First-principles data

| Compound | System | Method | Bader partial charge of bismuth [e] | Bi magnetic moment (Hirshfeld) [μ_B] | Total magnetization [μ_B] | r_min(Bi–Mo) [Å] |
|---|---|---|---|---|---|---|
| one Bi atom on a free-standing 1H-MoSe2 sheet missing one complete MoSe_6 trigonal prism | where it lands | r²SCAN+rVV10 | -0.29 | 0.03 | 1 | 3.02 |